Simulation summary

hybrid DFT (HSE06) gives FeAg2Cu in P4/mmm a volume of 15.5 Å³/atom.
DFT (r2SCAN) predicts that TeS2 in R-3m (-1% biaxial strain in the (0001) plane) has a calculated smallest direct gap of 0.853 eV.
HISS gives orthorhombic W₅Ag in Cmmm a calculated band gap of 0.00 eV.
DFT (r2SCAN) gives hexagonal Ru₂Si₃ (diruthenium trisilicide) in P6₃/mmc a density of states within about 0.2 eV of the Fermi level of 0.500 states/eV per atom.
DFT (r2SCAN) gives cubic Mg₃Cd in Pm-3m a density of 3.562 g/cm³, a mean distance to the nearest neighbour of 3.126 Å, a lattice constant a of 4.421 Å and a mean distance from the Mg site to its 12 nearest neighbours of 3.126 Å.
WC gives hexagonal SrCuSi in P-6m2 a resistivity times mean free path, ρλ (in the basal plane) of 10.41 10⁻¹⁶ Ω m² and a resistivity times mean free path, ρλ (along c) of 37.47 10⁻¹⁶ Ω m².
DFT (PBEsol) gives Ti3WN2 in Imm2 a bulk modulus of 211 GPa.
MS-PBEl gives cubic WPdNi₄ in F-43m a formation energy of -0.06 eV/atom.
PBEsol+DMFT predicts that orthorhombic Co₃Ga₂Ge in Cmmm has a largest lasting moment of a d shell in the paramagnet of 0.326 μB, a largest instantaneous moment of a d shell of 1.379 μB and a mass enhancement of the quasiparticles of 1.619.
hybrid DFT (HSE06) predicts that HgSiSe in Pmn21 (remark: doubtful: it relaxed to a cell whose proportions differ from the given one's by over 8%) has a volume of 26.5 Å³/atom.
DFT (PBEsol) gives CrMoAu10 in C2/m (remark: doubtful) a density of states within about 0.4 eV of the Fermi level of 0.588 states/eV per atom, a spin polarisation near the Fermi level of 15.33 %, a largest spin moment on one atom of 3.613 μB and an energy of mixing from CrAu5 and MoAu5 in the C2/m structure of 2.798 meV/atom.
DFT (PBEsol) predicts that ScAg4Al in F-43m (remark: doubtful) has a density of states within about 0.2 eV of the Fermi level of 0.233 states/eV per atom.
B3LYP gives rhombohedral K₂ZnGeCl₆ in R3 (-1.5% biaxial strain in the (10-10) plane) a volume of 35.0 Å³/atom.
DFT (r2SCAN) predicts that TiMoSi2C4 in P3m1 (at 8 GPa) has a density of states within about 0.2 eV of the Fermi level of 0.218 states/eV per atom.
PBEsol+SOC predicts that trigonal Mg₃Zn₃Se₅Te in P3m1 (remark: doubtful: it includes the strain energy of another functional's geometry) has a formation energy of -0.87 eV/atom.
r2SCAN+D3(BJ) gives dehydroxylated pyrophyllite (Al₂Si₄O₁₁) in P-1 (+1.5% uniaxial strain along [010], other dimensions held) an energy relative to the unstrained cell of 1.867 meV/atom and a uniaxial stress, positive in tension of 3.158 GPa.
PET-OMAD-S+D3(BJ) (machine-learned potential) predicts that 1T-HfSe2 in P-3m1 has a mean lattice thermal conductivity at 300 K of 6.282 W/(m K), a lattice thermal conductivity across the c axis at 300 K of 8.154 W/(m K), a lattice thermal conductivity along the c axis at 300 K of 2.541 W/(m K) and a mean lattice thermal conductivity at 300 K with a single isotope of each element of 6.370 W/(m K).
DFT (PBEsol) gives Al5P3Bi2 in R3m a lowest optical phonon at the zone centre (negative if imaginary) of 25.17 cm⁻¹.
PET-OMat-S (machine-learned potential) gives BeCdGe2As4 in I-42m a bulk modulus of 59 GPa.
SevenNet-0+D3(BJ) (machine-learned potential) gives triclinic Bi₃SbS₄Br₄ in P1 (+1.2% biaxial strain in the (100) plane) a lowest optical phonon at the zone centre (negative if imaginary) of 28.94 cm⁻¹.
hybrid DFT (HSE06) predicts that orthorhombic W₃S₈O in Cmmm has a formation energy of 0.01 eV/atom.
DFT (r2SCAN) gives MgYNS in P4/mmm a volume of 16.4 Å³/atom.
DFT (PBEsol) predicts that orthorhombic MgZrZnSn in Pmmm has a bulk modulus of 87 GPa.
DFT (PBEsol) gives monoclinic La₄S₂TeSeH₄ in C2/m (-1.5% biaxial strain in the (010) plane) (remark: without LO-TO splitting) a highest zone-center phonon frequency of 1110 cm-1.